compound  space group  system  functional  result
Mo2AlSi3  P3112  (2-1-13) surface  r2SCAN  surface energy 2.3 J/m2
BiMn2O5  Pbam  temperature: 300  Boltzmann equation in r2SCAN+U  mean width of the phonons, as a share of their frequency, in r2SCAN+U at 300 K 1.4 %; share of the lattice thermal conductivity that is tunnelling between modes at 300 K by the Boltzmann equation in r2SCAN+U 8.54 %
cubic Fe$_{3}$Pd  Fm-3m  -  G₀W₀@PBEsol  lifetime of electrons at 2 eV by G0W0 from PBEsol 2.1 fs; inelastic mean free path of electrons at 2 eV by G0W0 from PBEsol 0.9 nm; inelastic mean free path of electrons at 5 eV by G0W0 from PBEsol 0.9 nm; lifetime of holes at 2 eV by G0W0 from PBEsol 3.4 fs; inelastic mean free path of holes at 2 eV by G0W0 from PBEsol 0.6 nm; ratio of majority to minority electrons' paths at 2 eV by G0W0 from PBEsol 28.2
tetragonal BaLaFeO$_{4}$  I4mm  -  r2SCAN+U  bulk modulus 115 GPa
orthorhombic AuAlTe$_{2}$  Ibam  -  HSE06  calculated band gap 1.4 eV
CaMnNH  P21/m  -  r2SCAN  volume 13 Å³/atom
tetragonal AgCuO$_{2}$  I4$_{1}$/a  -  r2SCAN+U  density 7.26 g/cm³; energy above competing phases 53 meV/atom
CuBeAuGeTe4  I-4  temperature: 600, bands: hse06, carriers: electrons, doping: 19  strained cells' levels (r2SCAN, without spin-orbit coupling)  electrons' deformation potential 4.5 eV